## ordered In₀.₅Ga₀.₅As₀.₅Sb₀.₅ (R3m, #160)
PBE+D3 results
mean density of states in a window of roughly ±0.2 eV centred on EF: 0.112 states/eV per atom

## TiSiO₄ (Cmmm, #65)
PBEsol results
isotropic shear modulus μ (Hill approximation): 149.6 GPa
VRH-averaged elastic modulus E: 375.8 GPa

## Bi₂MnCrYb (P3m1, #156)
PET-OMat-S (machine-learned potential) results
remark: doubtful: it relaxed to a cell whose proportions differ from the given one's by over 8%; without LO-TO splitting
ω_max(Γ): 162 cm-1

## GeSb₂Te₄ (I4̄m2, #119)
LDA results
average volume per atom: 30.8 Å³/atom

## Sn₂GeSe₆, two-dimensional crystal
TPSS results
ionisation energy: 5.96 eV

## NaNO₂ (Imm2, #44), [001] axis strained by +1.6%, remaining dimensions unchanged
BLYP+D3(BJ) results
elastic strain energy: 0.820 meV per atom
uniaxial stress (+ tensile, − compressive): 1.267 GPa

## spinel CdIn2Se4 (Fd-3m)
PBE results
ρ: 5.681 g/cm3
mean nearest-neighbour distance: 2.714 angstrom
cell length a: 11.54 angstrom
average In-site bond length (6 nearest neighbors): 2.782 angstrom
measured: CdIn2Se4 (tetragonal pseudocubic, P-42m): density = 5.54 g/cm³

## w-BN (P6₃mc, #186), +1.5% axial strain in the [0001] direction
PBE results
elastic strain energy: 4.038 meV per atom
uniaxial stress (+ tensile, − compressive): 14.15 GPa